Task: estimate the DFT-PBE result for FeMnPdPt (Pmmm, #47) (at the lattice parameters of MnFePtNi).
Answer: density of electronic states g(E) within roughly 0.4 eV on either side of the Fermi level 0.770 states/eV per atom and largest single-site spin moment (m_max) 3.102 Bohr magnetons

Task: estimate the DFT-PBE result for CMnO2Sr (Pmmm, #47) (+2% uniaxial deformation along [100], cell otherwise fixed).
Answer: density of electronic states g(E) within roughly 0.4 eV on either side of the Fermi level 0.318 states/eV per atom and largest single-site spin moment (m_max) 1.907 Bohr magnetons

Task: estimate the GFN1-xTB (tight binding) result for MoReS8W2 (P3m1, #156) (biaxially strained by +1.6% in the (11-20) plane, cell otherwise fixed) (remark: doubtful: it relaxed to a cell whose proportions differ from the given one's by over 8%).
Answer: density of electronic states g(E) within roughly 0.4 eV on either side of the Fermi level 0.206 states/eV per atom, energy relative to the unstrained structure 3.386 meV atom⁻¹ and avg. in-plane stress (+ = tension) 1.889 GPa

Q: What does DFT-PBE give for TiNi6Ge3Si3 (P-6m2)?
A: The density of electronic states g(E) within roughly 0.4 eV on either side of the Fermi level is 0.599 states/eV per atom, the near-E_F spin polarization is -2.03 % and the largest single-site spin moment (m_max) is 0.382 Bohr magnetons.

Task: estimate the DFT-r2SCAN result for Ge3Hf5 (P63/mcm, #193) (-1.5% (10-10) biaxial strain).
Answer: density of electronic states g(E) within roughly 0.4 eV on either side of the Fermi level 0.435 states/eV per atom, energy relative to the unstrained structure 8.067 meV atom⁻¹ and avg. in-plane stress (+ = tension) -4.526 GPa

Task: estimate the DFT-r2SCAN result for CoPtRu2Si8 (R-3m, #166).
Answer: density of electronic states g(E) within roughly 0.4 eV on either side of the Fermi level 0.391 states/eV per atom

Task: estimate the DFT-PBEsol result for ordered AuAl1.25Ga0.75 (P-43m, #215).
Answer: density of electronic states g(E) within roughly 0.4 eV on either side of the Fermi level 0.320 states/eV per atom

Q: What does AM05 give for B2Fe5Si (I4/mcm, #140)?
A: The density of electronic states g(E) within roughly 0.4 eV on either side of the Fermi level is 0.898 states/eV per atom, the near-E_F spin polarization is -42.03 % and the largest single-site spin moment (m_max) is 2.068 Bohr magnetons.

Task: estimate the DFT-PBE result for BiNaO8V4 (R3m, #160) (remark: doubtful).
Answer: density of electronic states g(E) within roughly 0.4 eV on either side of the Fermi level 0.527 states/eV per atom

Task: estimate the DFT-PBEsol result for SSn6 (P-31c, #163) (remark: doubtful).
Answer: density of electronic states g(E) within roughly 0.4 eV on either side of the Fermi level 0.488 states/eV per atom

Task: estimate the DFT (LDA) result for AuMnS2 (R-3m).
Answer: density of electronic states g(E) within roughly 0.4 eV on either side of the Fermi level 0.386 states/eV per atom and largest single-site spin moment (m_max) 1.900 Bohr magnetons

Q: What does DFT-PBEsol give for CuOPdSe (Cm, #8)?
A: The density of electronic states g(E) within roughly 0.4 eV on either side of the Fermi level is 0.593 states/eV per atom.